DFT results

formula, case, theory, Bader partial charge on the reacting Mo atom in the transition-state structure [e], Bader partial charge on the reacting C atom in the transition-state structure [e], Bader partial charge on the reacting H atom in the transition-state structure [e]
bare Mo(110) slab, "reaction IiPr → C9H15N2* + H* (by C-H scission; IiPr = 1,3-diisopropylimidazol-2-ylidene), 1.12 nm² surface unit cell", r²SCAN+rVV10, 0.25, -0.23, -0.17